Computed values

| compound | symmetry | method | result |
|---|---|---|---|
| AcCoGeH | P4/nmm | r2SCAN | electron occupation of the 4s subshell per germanium atom 1.4; occupied Ge 4s band centre relative to EF -8.94 eV; electron occupation of the 4p subshell per germanium atom 3.0; occupied Ge 4p band centre relative to EF -2.94 eV; electron occupation of the 1s subshell per hydrogen atom 1.1; occupied H 1s band centre relative to EF -4.19 eV |
| CrSn2F6 | C2/c | r2SCAN+U+rVV10 | electron occupation of the 2p subshell per fluorine atom 5.6; F 2p-band center vs. VBM (occupied states) -5.92 eV |
| BiCrO4F | C2/m | r2SCAN | electron occupation of the 2p subshell per oxygen atom 4.7; O 2p-band center vs. VBM (occupied states) -2.26 eV; electron occupation of the 2p subshell per fluorine atom 5.6; F 2p-band center vs. VBM (occupied states) -2.77 eV |
| ScRh4ZnAl2 | P4/mmm | r2SCAN | electron occupation of the 3p subshell per aluminum atom 2.2; occupied Al 3p band centre relative to EF -3.65 eV |
| Gd5Ga3 | P4/ncc | r2SCAN | electron occupation of the 5d subshell per gadolinium atom 2.0; occupied Gd 5d band centre relative to EF -1.47 eV; electron occupation of the 4f subshell per gadolinium atom 7.0; occupied Gd 4f band centre relative to EF -5.45 eV; electron occupation of the 4s subshell per gallium atom 1.1; occupied Ga 4s band centre relative to EF -6.06 eV |
| Sc4MgHf2 | R-3m | r2SCAN | electron occupation of the 3d subshell per scandium atom 1.9; occupied Sc 3d band centre relative to EF -0.90 eV; electron occupation of the 5d subshell per hafnium atom 3.1; occupied Hf 5d band centre relative to EF -1.52 eV |
| La4MgAg | P4/mmm | r2SCAN | electron occupation of the 5d subshell per lanthanum atom 2.4; occupied La 5d band centre relative to EF -1.07 eV; electron occupation of the 4f subshell per lanthanum atom 0.1; occupied La 4f band centre relative to EF -0.74 eV; electron occupation of the 4d subshell per silver atom 9.7; occupied Ag 4d band centre relative to EF -4.96 eV |
| ScZrSb2 | I41/amd | r2SCAN+rVV10 | electron occupation of the 3d subshell per scandium atom 1.9; occupied Sc 3d band centre relative to EF -2.62 eV; electron occupation of the 4d subshell per zirconium atom 3.1; occupied Zr 4d band centre relative to EF -2.79 eV; electron occupation of the 5s subshell per antimony atom 1.6; occupied Sb 5s band centre relative to EF -10.03 eV |
| Au7Zn5 | C2/m | r2SCAN | electron occupation of the 5d subshell per gold atom 9.8; occupied Au 5d band centre relative to EF -4.92 eV; electron occupation of the 3d subshell per zinc atom 10; occupied Zn 3d band centre relative to EF -7.81 eV |
| Li2Sr3Mg2Bi4 | P-3m1 | r2SCAN+rVV10 | electron occupation of the 6s subshell per bismuth atom 1.8; Bi 6s-band center vs. VBM (occupied states) -10.36 eV; electron occupation of the 6p subshell per bismuth atom 4.9; Bi 6p-band center vs. VBM (occupied states) -1.75 eV |
| VRuAu | P4/nmm | r2SCAN | electron occupation of the 3d subshell per vanadium atom 3.9; occupied V 3d band centre relative to EF -2.51 eV; electron occupation of the 4d subshell per ruthenium atom 7.3; occupied Ru 4d band centre relative to EF -2.89 eV; electron occupation of the 5d subshell per gold atom 9.7; occupied Au 5d band centre relative to EF -4.31 eV |
| Sr2Cu5Al5 | Amm2 | r2SCAN | electron occupation of the 3d subshell per copper atom 9.8; occupied Cu 3d band centre relative to EF -3.36 eV; electron occupation of the 3p subshell per aluminum atom 2.8; occupied Al 3p band centre relative to EF -3.14 eV |
| La4AuN2 | Cmcm | r2SCAN | electron occupation of the 2p subshell per nitrogen atom 3.9; occupied N 2p band centre relative to EF -2.79 eV |
| LiPbBiCl6 | P-31c | r2SCAN+rVV10 | electron occupation of the 3p subshell per chlorine atom 5.5; Cl 3p-band center vs. VBM (occupied states) -2.13 eV |
| Mg8IrPt2 | C2/m | r2SCAN | electron occupation of the 5d subshell per iridium atom 8.8; occupied Ir 5d band centre relative to EF -2.21 eV; electron occupation of the 5d subshell per platinum atom 9.5; occupied Pt 5d band centre relative to EF -3.39 eV |
| C9H14O4S | P-1 | r2SCAN+rVV10 | electron occupation of the 2p subshell per carbon atom 2.9; C 2p-band center vs. VBM (occupied states) -4.66 eV; electron occupation of the 1s subshell per hydrogen atom 0.7; H 1s-band center vs. VBM (occupied states) -5.23 eV; electron occupation of the 2p subshell per oxygen atom 4.6; O 2p-band center vs. VBM (occupied states) -3.86 eV |
| Co4AlGe | Pmc21 | r2SCAN | electron occupation of the 4p subshell per germanium atom 3.1; occupied Ge 4p band centre relative to EF -4.84 eV |
| Th2OsAg | P21/m | r2SCAN | electron occupation of the 6d subshell per thorium atom 2.8; occupied Th 6d band centre relative to EF -2.29 eV; electron occupation of the 5f subshell per thorium atom 0.5; occupied Th 5f band centre relative to EF -1.86 eV; electron occupation of the 5d subshell per osmium atom 7.0; occupied Os 5d band centre relative to EF -2.28 eV |
| TlAgCaF6 | P42nm | r2SCAN | electron occupation of the 2p subshell per fluorine atom 5.7; F 2p-band center vs. VBM (occupied states) -3.90 eV |
| InSeS | P21/c | r2SCAN+rVV10 | electron occupation of the 5s subshell per indium atom 1.0; In 5s-band center vs. VBM (occupied states) -5.99 eV; electron occupation of the 5p subshell per indium atom 1.6; electron occupation of the 4p subshell per selenium atom 4.2; Se 4p-band center vs. VBM (occupied states) -2.78 eV; electron occupation of the 3p subshell per sulfur atom 4.7 |
| CaO | Cmcm | r2SCAN | electron occupation of the 2p subshell per oxygen atom 5.4; O 2p-band center vs. VBM (occupied states) -1.07 eV |
| ZnMn3Cr8S16 | R3m | r2SCAN | electron occupation of the 3d subshell per zinc atom 10; Zn 3d-band center vs. VBM (occupied states) -6.72 eV; electron occupation of the 3d subshell per manganese atom 5.3; Mn 3d-band center vs. VBM (occupied states) -2.62 eV; electron occupation of the 3d subshell per chromium atom 4.7; Cr 3d-band center vs. VBM (occupied states) -2.13 eV |
| HfMo2 | P63/mmc | r2SCAN | electron occupation of the 5d subshell per hafnium atom 2.8; occupied Hf 5d band centre relative to EF -1.75 eV; electron occupation of the 4d subshell per molybdenum atom 5.2; occupied Mo 4d band centre relative to EF -2.32 eV |
| Y3Au2Ga4 | C2/m | r2SCAN | electron occupation of the 4d subshell per yttrium atom 2.1; occupied Y 4d band centre relative to EF -2.73 eV; electron occupation of the 5d subshell per gold atom 9.5; occupied Au 5d band centre relative to EF -5.36 eV; electron occupation of the 4s subshell per gallium atom 1.1; occupied Ga 4s band centre relative to EF -6.98 eV |